Calculated properties

- N3S4O2F [P21/c]: r2SCAN+rVV10 number of 2p electrons per nitrogen atom in filled states 3.6, mean energy of the filled nitrogen 2p states measured from the valence band edge -3.63 eV, number of 3p electrons per sulfur atom in filled states 2.6, mean energy of the filled sulfur 3p states measured from the valence band edge -4.70 eV, number of 2p electrons per oxygen atom in filled states 4.8, mean energy of the filled oxygen 2p states measured from the valence band edge -3.73 eV
- Y(IO3)3 [P21/c]: r²SCAN number of 4d electrons per yttrium atom in filled states 1.1, mean energy of the filled yttrium 4d states measured from the valence band edge -3.25 eV, number of 5p electrons per iodine atom in filled states 2.2, mean energy of the filled iodine 5p states measured from the valence band edge -4.89 eV, number of 2p electrons per oxygen atom in filled states 4.9, mean energy of the filled oxygen 2p states measured from the valence band edge -2.13 eV
- Rh4Sc2GeSi [Amm2]: r²SCAN number of 4p electrons per germanium atom in filled states 2.8, occupied Ge 4p band centre relative to E_F -4.09 eV, number of 3p electrons per silicon atom in filled states 2.7, occupied Si 3p band centre relative to E_F -4.21 eV
- Pt2CrSi3 [Pmc21]: r²SCAN number of 3d electrons per chromium atom in filled states 5.5, occupied Cr 3d band centre relative to E_F -2.29 eV, number of 5d electrons per platinum atom in filled states 8.9, occupied Pt 5d band centre relative to E_F -4.76 eV, number of 3p electrons per silicon atom in filled states 2.7, occupied Si 3p band centre relative to E_F -4.89 eV
- HfInCuS3 [Cmcm]: r²SCAN number of 3p electrons per sulfur atom in filled states 4.7, mean energy of the filled sulfur 3p states measured from the valence band edge -3.59 eV
- C4H4BrCu3N6 [P-1]: r2SCAN+rVV10 number of 3d electrons per copper atom in filled states 9.7, mean energy of the filled copper 3d states measured from the valence band edge -1.60 eV, number of 2p electrons per carbon atom in filled states 2.1, mean energy of the filled carbon 2p states measured from the valence band edge -6.34 eV, number of 2p electrons per nitrogen atom in filled states 3.1, mean energy of the filled nitrogen 2p states measured from the valence band edge -5.87 eV
- strontium orthogermanate [Ama2]: r²SCAN number of 4s electrons per germanium atom in filled states 0.5, mean energy of the filled germanium 4s states measured from the valence band edge -6.05 eV, number of 4p electrons per germanium atom in filled states 1.0, mean energy of the filled germanium 4p states measured from the valence band edge -3.27 eV, number of 2p electrons per oxygen atom in filled states 5.2, mean energy of the filled oxygen 2p states measured from the valence band edge -1.62 eV
- C10H14Cl4 [P21]: r2SCAN+rVV10 number of 2p electrons per carbon atom in filled states 3.1, number of 1s electrons per hydrogen atom in filled states 0.7, mean energy of the filled hydrogen 1s states measured from the valence band edge -4.89 eV, number of 3p electrons per chlorine atom in filled states 5.2, mean energy of the filled chlorine 3p states measured from the valence band edge -2.13 eV
- NiTaCs2S4 [Fddd]: r2SCAN+rVV10 number of 5p electrons per cesium atom in filled states 6.0, mean energy of the filled cesium 5p states measured from the valence band edge -8.67 eV, number of 3d electrons per nickel atom in filled states 8.7, mean energy of the filled nickel 3d states measured from the valence band edge -1.75 eV, number of 5d electrons per tantalum atom in filled states 3.8, number of 3p electrons per sulfur atom in filled states 4.8
- K2Cs2OBr2 [I4/mmm]: r2SCAN+rVV10 number of 4p electrons per bromine atom in filled states 5.7, mean energy of the filled bromine 4p states measured from the valence band edge -3.65 eV
- AlPt2TiLa [I-4m2]: r²SCAN number of 5d electrons per platinum atom in filled states 8.9, occupied Pt 5d band centre relative to E_F -4.01 eV, number of 3p electrons per aluminum atom in filled states 2.3, occupied Al 3p band centre relative to E_F -3.18 eV
- SnInNi2 [Pmm2]: r²SCAN number of 5s electrons per tin atom in filled states 1.5, occupied Sn 5s band centre relative to E_F -7.86 eV, number of 5p electrons per tin atom in filled states 2.6, occupied Sn 5p band centre relative to E_F -3.75 eV
- HgLaRbCl6 [P-31c]: r2SCAN+rVV10 number of 4p electrons per rubidium atom in filled states 6.0, mean energy of the filled rubidium 4p states measured from the valence band edge -8.35 eV, number of 5d electrons per lanthanum atom in filled states 1.5, number of 4f electrons per lanthanum atom in filled states 0.2, mean energy of the filled lanthanum 4f states measured from the valence band edge -0.88 eV, number of 5d electrons per mercury atom in filled states 10
- Sn3PdLa [Pmn21]: r²SCAN number of 5d electrons per lanthanum atom in filled states 2.2, occupied La 5d band centre relative to E_F -2.73 eV, number of 4f electrons per lanthanum atom in filled states 0.2, occupied La 4f band centre relative to E_F -1.47 eV, number of 4d electrons per palladium atom in filled states 9.3, occupied Pd 4d band centre relative to E_F -3.90 eV
- CaTlK2Br5 [Cmc21]: r2SCAN+rVV10 number of 3p electrons per potassium atom in filled states 6.0, mean energy of the filled potassium 3p states measured from the valence band edge -12.68 eV, number of 6s electrons per thallium atom in filled states 1.9, mean energy of the filled thallium 6s states measured from the valence band edge -3.69 eV, number of 6p electrons per thallium atom in filled states 0.8, number of 4p electrons per bromine atom in filled states 5.7
- PaCr2CdO8 [I-4m2]: r2SCAN+U number of 5f electrons per protactinium atom in filled states 1.4, mean energy of the filled protactinium 5f states measured from the valence band edge -3.85 eV, number of 2p electrons per oxygen atom in filled states 4.8, mean energy of the filled oxygen 2p states measured from the valence band edge -4.18 eV
- PdAuF6 [P21/c]: r²SCAN number of 4d electrons per palladium atom in filled states 7.6, mean energy of the filled palladium 4d states measured from the valence band edge -3.94 eV, number of 5d electrons per gold atom in filled states 9.0, mean energy of the filled gold 5d states measured from the valence band edge -2.38 eV, number of 2p electrons per fluorine atom in filled states 5.5, mean energy of the filled fluorine 2p states measured from the valence band edge -3.82 eV
- GaPt2Sc2Ge3 [Cm]: r²SCAN number of 3d electrons per scandium atom in filled states 1.9, occupied Sc 3d band centre relative to E_F -2.36 eV, number of 5d electrons per platinum atom in filled states 8.9, occupied Pt 5d band centre relative to E_F -4.14 eV, number of 4s electrons per gallium atom in filled states 1.2, occupied Ga 4s band centre relative to E_F -6.77 eV
- C12H8Cl2MnN4 [P21/c]: r2SCAN+rVV10 number of 1s electrons per hydrogen atom in filled states 0.6, mean energy of the filled hydrogen 1s states measured from the valence band edge -6.71 eV, number of 3p electrons per chlorine atom in filled states 5.7, mean energy of the filled chlorine 3p states measured from the valence band edge -2.86 eV
- Re3CrSc2 [R-3m]: r²SCAN number of 3d electrons per scandium atom in filled states 1.8, occupied Sc 3d band centre relative to E_F -1.75 eV, number of 3d electrons per chromium atom in filled states 5.1, occupied Cr 3d band centre relative to E_F -1.93 eV, number of 5d electrons per rhenium atom in filled states 6.0, occupied Re 5d band centre relative to E_F -2.80 eV
- PuAuTlTe3 [Cmcm]: r2SCAN+rVV10 number of 6s electrons per thallium atom in filled states 1.9, mean energy of the filled thallium 6s states measured from the valence band edge -4.88 eV, number of 6p electrons per thallium atom in filled states 1.1, number of 5d electrons per gold atom in filled states 9.7, mean energy of the filled gold 5d states measured from the valence band edge -4.19 eV, number of 6d electrons per plutonium atom in filled states 2.5
- Ga3CuTa2 [P63/mmc]: r²SCAN number of 5d electrons per tantalum atom in filled states 4.1, occupied Ta 5d band centre relative to E_F -2.34 eV, number of 3d electrons per copper atom in filled states 9.7, occupied Cu 3d band centre relative to E_F -4.07 eV, number of 4s electrons per gallium atom in filled states 0.9, occupied Ga 4s band centre relative to E_F -8.22 eV
- C2H2F5N3S [P21/c]: r2SCAN+rVV10 number of 2p electrons per carbon atom in filled states 2.8, mean energy of the filled carbon 2p states measured from the valence band edge -4.45 eV, number of 1s electrons per hydrogen atom in filled states 0.6, mean energy of the filled hydrogen 1s states measured from the valence band edge -6.93 eV, number of 2p electrons per nitrogen atom in filled states 3.3, mean energy of the filled nitrogen 2p states measured from the valence band edge -3.88 eV
- ordered Sn0.8Ge0.2Te [I4]: r2SCAN+rVV10 number of 5s electrons per tellurium atom in filled states 1.8, mean energy of the filled tellurium 5s states measured from the valence band edge -11.63 eV, number of 5p electrons per tellurium atom in filled states 4.3, mean energy of the filled tellurium 5p states measured from the valence band edge -3.17 eV
- ordered Hf0.25Ti0.75N [Cmmm]: r²SCAN number of 5d electrons per hafnium atom in filled states 2.3, occupied Hf 5d band centre relative to E_F -5.16 eV, number of 3d electrons per titanium atom in filled states 2.5, occupied Ti 3d band centre relative to E_F -3.85 eV, number of 2p electrons per nitrogen atom in filled states 4.2, occupied N 2p band centre relative to E_F -5.57 eV
- Bi2TaTi4 [I4/mcm]: r²SCAN number of 6p electrons per bismuth atom in filled states 3.8, occupied Bi 6p band centre relative to E_F -2.74 eV
- NpYTl2O8 [Cmmm]: r²SCAN number of 6d electrons per neptunium atom in filled states 1.7, mean energy of the filled neptunium 6d states measured from the valence band edge -3.75 eV, number of 5f electrons per neptunium atom in filled states 3.5, mean energy of the filled neptunium 5f states measured from the valence band edge -2.51 eV, number of 2p electrons per oxygen atom in filled states 4.7, mean energy of the filled oxygen 2p states measured from the valence band edge -2.36 eV
- InWNb14 [P4/mmm]: r²SCAN number of 4d electrons per niobium atom in filled states 4.2, occupied Nb 4d band centre relative to E_F -1.79 eV, number of 5d electrons per tungsten atom in filled states 4.9, occupied W 5d band centre relative to E_F -2.07 eV, number of 5s electrons per indium atom in filled states 1.0, occupied In 5s band centre relative to E_F -6.75 eV
- ordered Sn0.625Ge0.375Br2 [Cm]: r2SCAN+rVV10 number of 4p electrons per bromine atom in filled states 5.3, mean energy of the filled bromine 4p states measured from the valence band edge -2.38 eV
- In5Cu2Hf4 [P2/m]: r²SCAN number of 5d electrons per hafnium atom in filled states 3.2, occupied Hf 5d band centre relative to E_F -2.13 eV, number of 3d electrons per copper atom in filled states 9.6, occupied Cu 3d band centre relative to E_F -3.80 eV, number of 5s electrons per indium atom in filled states 1.0, occupied In 5s band centre relative to E_F -6.06 eV
- ZnMgK2F6 [P4/mmm]: r²SCAN number of 3p electrons per potassium atom in filled states 6.0, mean energy of the filled potassium 3p states measured from the valence band edge -10.43 eV, number of 3d electrons per zinc atom in filled states 10, mean energy of the filled zinc 3d states measured from the valence band edge -2.95 eV, number of 2p electrons per fluorine atom in filled states 5.8, mean energy of the filled fluorine 2p states measured from the valence band edge -2.37 eV
- NbPtGa2 [P4/mmm]: r²SCAN number of 4d electrons per niobium atom in filled states 4.5, occupied Nb 4d band centre relative to E_F -2.61 eV, number of 5d electrons per platinum atom in filled states 8.9, occupied Pt 5d band centre relative to E_F -3.67 eV, number of 4s electrons per gallium atom in filled states 1.0, occupied Ga 4s band centre relative to E_F -7.28 eV